Calculated properties

[GGA-PBE] B6Sb in R-3m, No. 166: directionally averaged hole effective mass (harmonic mean) = 0.527 m_e, Voigt–Reuss–Hill shear modulus = 136.0 GPa, isotropic Young's modulus in the Voigt–Reuss–Hill (VRH) scheme = 317.8 GPa, elastic modulus C11 = 375.7 GPa, elastic modulus C12 = 104.8 GPa
[PET-OMat-S (machine-learned potential)] IrSi in P213: Voigt–Reuss–Hill shear modulus = 82.56 GPa, isotropic Young's modulus in the Voigt–Reuss–Hill (VRH) scheme = 221.9 GPa, elastic modulus C11 = 339.4 GPa, elastic modulus C12 = 185.5 GPa, elastic modulus C44 = 86.50 GPa
[revPBE] tantalum in Fm-3m, No. 225: N(E) within ~0.2 eV of EF = 1.237 states/eV per atom, average vF = 5.440 10⁵ m/s
[vdW-DF] Pt2Al in P-3m1, No. 164, on the lattice of Ni2Al (remark: doubtful: a control may not isolate what it is meant to, or may not be quite as described): N(E) within ~0.2 eV of EF = 0.304 states/eV per atom